{"formula": "tetragonal MoGe2", "case": "Fe dopant on a Ge site, 1 out of 18", "xc": "PBEsol", "density of states within about 0.4 eV of the Fermi level [states/eV per atom]": 0.375, "spin polarisation near the Fermi level [%]": -9.71, "net spin moment of the cell [μB]": 4.103, "largest spin moment on one atom [μB]": 2.919}
{"formula": "CsCl-type CoGa", "case": "Ca dopant on a Ga site, 6.25% Ca doping", "xc": "MS1", "density of states within about 0.4 eV of the Fermi level [states/eV per atom]": 0.498}
{"formula": "AgCu", "sg": "P4/mmm", "case": "(110) surface, 4.1 Å film", "xc": "r2SCAN", "remark": "doubtful", "work function [eV]": 4.4}
{"formula": "Hf2Ni4ZnAl", "sg": "P-3m1", "xc": "PBEsol", "bulk modulus [GPa]": 169}
{"formula": "NbReSe4", "sg": "Pm", "xc": "r²SCAN+D3(BJ)", "volume [Å³/atom]": 21}
{"formula": "(100) RhPdAs surface", "sg": "P4/nmm", "case": "film thickness 3.9 Å", "xc": "r2SCAN", "work function [eV]": 4.7}
{"formula": "K2ZrTaO6", "sg": "Fm-3m", "case": "neutral N interstitial, 30-atom cell, from the pure elements", "xc": "HSE06", "remark": "doubtful: it includes the strain energy of another functional's geometry", "formation energy [eV]": -1.6}
{"formula": "VS", "sg": "P-6m2", "case": "neutral interstitial H, simulation box of 36 atoms", "xc": "r2SCAN", "largest shift of a host atom [Å]": 0.049}
{"formula": "CuAl2-type AgIn2", "case": "Ga dopant on an Ag site, 1 out of 8", "xc": "HSE06", "substitution energy [eV]": 0.2}
{"formula": "Rh2CoNi5Ag4", "sg": "P1", "xc": "HSE06", "magnetic moment [μB/atom]": 0.7}
{"formula": "Co2Ni7", "sg": "P-31m", "xc": "MACE-MPA-0 (machine-learned potential)", "volume [Å³/atom]": 11}
{"formula": "LaPtInGa2", "sg": "P4/nmm", "case": "(100) surface, 8.8 Å film", "xc": "HSE06", "work function [eV]": 4.0}
{"formula": "ZrCu2Zn", "sg": "Fm-3m", "case": "(110) surface, 6.5 Å film", "xc": "HSE06", "work function [eV]": 4.0}
{"formula": "orthorhombic PbZrO3", "case": "Ge dopant on a Pb site (8-fold site), 1 out of 8", "xc": "HSE06", "substitution energy [eV]": 0.3}
{"formula": "CsRbInBr5", "sg": "Pmmm", "xc": "r2SCAN", "remark": "doubtful", "hole mass (harmonic mean over directions) [m_e]": 1.211}
{"formula": "Ti4In3", "sg": "P63/m", "case": "(10-11) surface, 7.8 Å film", "xc": "r2SCAN", "surface energy [J/m2]": 1.6}
{"formula": "Ga5As4Sb", "sg": "I-4m2", "case": "neutral Ga antisite on the As site (site 2 of 2), 30-atom cell, μi = μi(pure element)", "xc": "PBEsol", "formation energy [eV]": 1.7}
{"formula": "L12 Mn3Ge", "sg": "Pm-3m", "case": "Cd dopant on a Mn site, 1 out of 24", "xc": "r²SCAN+rVV10", "substitution energy [eV]": 0.8}
{"formula": "(10-10) Sc4Pd2AgIn surface", "sg": "R-3m", "case": "film thickness 6.8 Å", "xc": "HSE06", "theoretical band gap [eV]": 0.0}
{"formula": "FeRh4", "sg": "I4/mmm", "case": "neutral N interstitial, 25-atom cell", "xc": "PBEsol+DMFT", "remark": "not the ground state", "largest lasting moment of a d shell in the paramagnet [μB]": 2.280, "largest instantaneous moment of a d shell [μB]": 2.667}
{"formula": "CdHg2SeTe2", "sg": "C2", "case": "Ag dopant on a Hg site (next to 2 Se and 2 Te), 1 out of 10", "xc": "r2SCAN", "remark": "doubtful", "net spin moment of the cell [μB]": 0.232, "largest spin moment on one atom [μB]": 0.021}
{"formula": "In3AlSb4", "sg": "Cm", "case": "P dopant on a Sb site (site 6 of 8), 1 out of 16", "xc": "PET-MAD-S 1.6 (machine-learned potential)", "substitution energy [eV]": 0.0}
{"formula": "Rb2CdF4", "sg": "I4/mmm", "xc": "r2SCAN", "hole mass (harmonic mean over directions) [m_e]": 1.006}
{"formula": "(100) V5Ru2 surface", "sg": "C2/m", "case": "film thickness 4.6 Å", "xc": "HISS", "density of states within about 0.2 eV of the Fermi level [states/eV per atom]": 0.724}
{"formula": "SrZnBiSb", "sg": "I4/mmm", "case": "(100) surface, 6.7 Å film", "xc": "HSE06", "theoretical band gap [eV]": 0.0}
{"formula": "Mg2Ge2PAs3", "sg": "C2", "case": "Te dopant on an As site (site 1 of 2), 1 out of 12", "xc": "r2SCAN", "theoretical widest gap near the Fermi level [eV]": 1.058, "theoretical gap between filled and empty levels [eV]": 0.000}
{"formula": "Ga4AsSb3", "sg": "P-4m2", "xc": "HSE06", "theoretical widest gap near the Fermi level [eV]": 0.689, "theoretical gap between filled and empty levels [eV]": 0.689, "experimental value": "GaAs0.25Sb0.75 (alloy, F-43m): band gap 0.68 eV (polycrystal, 300 K, optical)"}
{"formula": "InAl3P2SbAs", "sg": "Cm", "xc": "PBEsol", "theoretical band gap [eV]": 0.8}
{"formula": "(001) CoPt2 surface", "sg": "I4_1/amd", "case": "film thickness 5.7 Å", "xc": "MEAM (force field)", "surface energy [J/m2]": 2.3}
{"formula": "(110) Zr3Pd2Al surface", "sg": "P4/mmm", "case": "film thickness 8.5 Å", "xc": "r2SCAN", "remark": "doubtful: it includes the strain energy of another functional's geometry", "surface energy [J/m2]": 1.6}
{"formula": "MgCd3Zn2S6", "case": "(10-10) thin film, ~12 Å thick ({11-20} of the parent hexagonal lattice), outermost S replaced by Se", "xc": "HSE06", "theoretical smallest direct gap [eV]": 3.204}
{"formula": "Ir5RhPt2Al8", "sg": "Fmmm", "xc": "r2SCAN", "formation energy [eV/atom]": -1.0}